LAK ΔSCF on r2SCAN geometries predicts that a Ga atom (with a share of the trapped electrons; neighbours O at 1.87, 1.89 and 1.93 Å; nearest metal In at 2.60 Å; 3.46 Å from the defect) at interstitial H (charge -1; as a hydroxyl; nearest metals Ga at 2.4 Å, Ga at 2.4 Å, Ga at 2.5 Å, In at 2.7 Å and In at 2.9 Å) in amorphous mixed oxide of indium, gallium and zinc in the atomic proportions 1:4:1 (remark: not checked against measurements; a learned potential made the glass; metals trap two of the electrons, and in HSE06 such forms are almost never as stable as charge +1; includes a lasting rearrangement of the glass; without the cell's charged background, about 0.2 eV higher per unit of positive charge) has a Ga 2p chemical shift in binding energy, referenced to the average of all Ga sites in the defect-free film of -0.46 eV.

r2SCAN ΔSCF predicts that Hf on Ga's site in wurtzite GaN (P63mc) (charge +1, atom: Ga with 4 N at 1.94 to 1.97 Å, 3.3 Å from the defect) (remark: such values missed their lab check, which had only other elements) has a Ga 2p core-level binding energy shift from the defect-free crystal of 0.46 eV, an initial-state component of the gallium 2p XPS chemical shift, referenced to the defect-free host of 0.49 eV and a final-state contribution to the Ga 2p core-level shift relative to the perfect crystal of -0.03 eV.

LAK ΔSCF on r2SCAN geometries gives a Ga atom (neighbours O at 1.80, 1.83, 1.85 and 1.86 Å; nearest metal Ga at 2.80 Å; 2.16 Å from the defect) at an O vacancy (charge +2; the missing O was bonded to 4 Ga; nearest metals Ga at 2.2 Å, Ga at 2.2 Å, Ga at 2.5 Å, Ga at 2.7 Å and Ga at 3.5 Å) in indium gallium oxide (amorphous, 1 In per 5 Ga) (remark: not checked against measurements; a learned potential made the glass; without the cell's charged background, about 0.2 eV higher per unit of positive charge) a Ga 2p chemical shift in binding energy, referenced to the average of all Ga sites in the defect-free film of 0.04 eV.

r2SCAN ΔSCF gives a Ga atom (neighbours O at 1.82, 1.87, 1.88 and 1.89 Å; nearest metal Zn at 3.10 Å; 2.37 Å from the defect) at interstitial H (charge +1; as a hydroxyl; nearest metals Ga at 2.4 Å, Zn at 2.5 Å, Ga at 2.7 Å, Ga at 3.4 Å and Zn at 3.5 Å) in amorphous InGaZnO4 of low density (5.24 g/cm³) (remark: not checked against measurements; a learned potential made the glass; without the cell's charged background, about 0.2 eV higher per unit of positive charge) a Ga 2p chemical shift in binding energy, referenced to the average of all Ga sites in the defect-free film of 0.25 eV.

r2SCAN ΔSCF gives the (Ga_Al–O_N) defect complex in wurtzite aluminum nitride (charge -1, atom: Ga with 3 N at 2.04 to 2.06 Å, part of the defect) (remark: such values missed their lab check, which had only other elements) a Ga 2p BE shift referenced to the gallium-on-aluminum defect with charge 0 of -1.56 eV, an initial-state contribution to the Ga 2p core-level shift relative to substitutional Ga on the Al site in charge state 0 of -1.20 eV and a final-state relaxation contribution to the Ga 2p BE shift (reference: Ga on the Al sublattice at charge 0) of -0.36 eV.

LAK ΔSCF on r2SCAN geometries gives a random atom in amorphous mixed oxide of indium, gallium and zinc in the atomic proportions 1:1:4 (defect-free) (remark: not checked against measurements; a learned potential made the glass) a mean shift in Ga 2p core-electron binding energy (ΔCEBE) across 8 sites, measured from the gallium average in the defect-free film of 0.04 eV, a Ga 2p core-level binding energy shift relative to the Ga average in the defect-free film (minimum over 8 sites) of -0.25 eV, a maximum ΔEB(Ga 2p) over 8 sites, referenced to the mean for Ga in the defect-free film of 0.47 eV, a 1σ spread of the Ga 2p core-level binding-energy shift over 8 sites of 0.23 eV, a mean shift in In 3d core-electron binding energy (ΔCEBE) across 8 sites, measured from the indium average in the defect-free film of -0.01 eV and an In 3d core-level binding energy shift relative to the In average in the defect-free film (minimum over 8 sites) of -0.34 eV.

r2SCAN ΔSCF on HSE06 geometries predicts that a Ga atom (bonded to 1 N at 1.89 Å and 4 O at 1.91 to 2.15 Å; bonded to the added N; 1.0 Å into the amorphous InGaZnO4 from the interface) at an O vacancy with added N (charge -1; 0.1 Å into the amorphous InGaZnO4 from the interface) in a stack of amorphous Al2O3 on amorphous InGaZnO4 (remark: atoms' shifts narrowly missed their lab check; one small model of the interface; includes a wider rearrangement of the stack) has a Ga 2p core-electron binding energy shift (ΔCEBE), zeroed at the interior average of the amorphous InGaZnO₄ film without the defect of -0.34 eV.

LAK ΔSCF on r2SCAN geometries predicts that a Ga atom (neighbours O at 1.82, 1.83, 1.84 and 1.89 Å; nearest metal Ga at 3.04 Å) in amorphous mixed oxide of indium, gallium and zinc in the atomic proportions 4:2:3 (defect-free, quenched sample 4) (remark: not checked against measurements; a learned potential made the glass) has a Ga 2p chemical shift in binding energy, referenced to the average of all Ga sites in the defect-free film of -0.13 eV.